Simulation summary

Within r2SCAN, a tantalum-for-tungsten substitution next to a nitrogen-for-sulfur substitution (Ta_W–N_S) in tungstenite (WS2) in P63/mmc (2H polytype, at the measured lattice, charge 0, Cs symmetry, local vibrational mode: the highest of 4) is found to have a fractional contribution of the defect's nitrogen atom to the kinetic energy of the mode of 0.93 and an angle between the c axis and the displacement of the defect N atom of 36 degrees.

A manganese-for-gallium substitution next to a boron-for-gallium substitution (Mn_Ga–B_Ga) in GaN (charge -1, C1 symmetry, local vibrational mode: the 2nd highest of 7) was studied in r2SCAN (remark: may lie within the host's longitudinal optical band), where its fractional contribution of the defect's boron atom to the kinetic energy of the mode equals 0.28, its modal KE fraction (N neighbour, 1.58 Å from defect B) equals 0.18, its modal KE fraction (N neighbour, 1.66 Å from defect B) equals 0.13, its kinetic energy fraction of the mode localized on a N atom near the defect equals 0.08, its modal KE fraction (N neighbour, 1.69 Å from defect B) equals 0.05 and its modal KE fraction (N neighbour, 1.71 Å from defect B) equals 0.05.